First-principles data

formula; system; theory; In-Sb distance (bond to the leaving group) [Å]; magnitude of the imaginary frequency [cm-1]
the second transition state in the aqueous cleavage of the In-Sb bond of InCl2(H2O)-SbH2 (a cluster model of InSb) by acid hydrolysis with H3O⁺; "3 further explicit waters, etchant at 1 mol/L, hydrolysis; at this point: In-Sb breaks"; B3LYP-D4/C-PCM; 3.794; 32